## Ca1 S2 Se2 Zn3 (space group Amm2, No. 38)
r2SCAN results
m_e*: 0.19 m_e

## Ag1 Al1 Pb1 Te3 (space group Cm, No. 8)
r2SCAN results
remark: doubtful
m_e*: 0.29 m_e

## Cd1 K1 Rb1 Se4 Zn2 (space group Cm, No. 8)
PBEsol results
m_e*: 0.18 m_e

## Zn2HfO4 (space group C2/m)
PBEsol results
m_e*: 0.34 m_e

## K2LiBi (space group Cmcm)
PBEsol results
m_e*: 0.09 m_e

## Al2 Ga1 In2 N5 (space group I-4m2, No. 119)
LDA results
m_e*: 0.16 m_e

## Al1 C2 Ga3 O2 (space group Fmm2, No. 42)
SCAN+rVV10 results
m_e*: 0.23 m_e

## I6 Mg1 Rb1 Sb1 (space group P312, No. 149)
HSE06 results
m_e*: 1.29 m_e

## Mg1 Na2 Te4 Zr1 (space group P2/m, No. 10)
MS0 results
remark: doubtful
m_e*: 0.32 m_e

## Be1 Mg3 Se4 (space group I-42m, No. 121)
LAK results
m_e*: 0.30 m_e

## As1 S1 Sb3 Te5 (space group R3m, No. 160)
SCAN+rVV10 results
m_e*: 0.10 m_e

## Cu1 La1 O2 (space group P6₃/mmc, No. 194)
PBEsol+D3(BJ) results
m_e*: 0.85 m_e

## Ba3 Cd1 O8 Sn2 (space group Pm, No. 6)
PBEsol results
m_e*: 0.34 m_e

## CsKS (space group P42/mmc)
SG4 results
m_e*: 0.37 m_e

## Ag2 S4 Si1 Sr1 (space group I222, No. 23)
r2SCAN results
m_e*: 0.29 m_e

## Cd1 Pb2 S3 (space group Immm, No. 71)
r2SCAN results
remark: doubtful
m_e*: 0.26 m_e